Simulation summary

Zn2SeTe (No. 3) by Stillinger-Weber (force field) (remark: doubtful: it relaxed to a cell whose proportions differ from the given one's by over 8%) → isotropic shear modulus μ (Hill approximation) 24.75 GPa, modulus of elasticity (Hill average) 68.19 GPa
SrCaTi2O6 (P4/mmm) by rSCAN → computed energy gap 2.28 eV
FeSb (Cmcm), -1.6% biaxial strain in the (001) plane by GGA-PBEsol → net magnetization 0.00 μB/atom
L10 PtPd (No. 123) by GGA-PBE → density 16.27 g/cm^3, average distance from each atom to its closest neighbor 2.791 angstrom, a 2.793 angstrom, lattice constant c 3.944 angstrom, avg. NN distance at the Pd site (12 neighbors) 2.792 angstrom
BiInGa2O6 (No. 146), shear strain of +3.6% between the [1-100] and [0001] directions by PBE+D3 → computed minimum vertical band gap 2.499 eV
SrZrCo4Ge4 (No. 12), biaxially strained by +2.25% in the (010) plane by GGA-PBEsol → atomic volume 15.7 Å3/atom
CoNi3Si8 (No. 65), ε_[001] = +2%, uniaxial by GGA-PBE → a 7.653 angstrom, b 10.66 angstrom, lattice constant c 3.907 angstrom, density 4.790 g/cm^3, average distance from each atom to its closest neighbor 2.326 angstrom, shortest Si–X distance (X in the first shell) 2.308 angstrom
BaReO3 (No. 186), with the lattice vectors of SrReO3 by GGA-PBEsol → mean density of states in a window of roughly ±0.2 eV centred on EF 0.436 states/eV per atom
NbVO5 (Cm), -1.2% biaxial strain in the (001) plane by GGA-PBE (remark: doubtful) → mh* (harmonic average over directions) 2.282 m_e
HfVSe4, nanosheet, with the lattice vectors of HfVS4 by GGA-PBEsol → E_vac − EF 5.16 eV
In2Ga2SSe3 (No. 156), biaxially strained by -2.4% in the (0001) plane by PBE+D3(BJ) → out-of-plane strain normal to (0001) 1.369 %
MgTe (No. 216) by GGA-PBE → bulk elastic modulus 34 GPa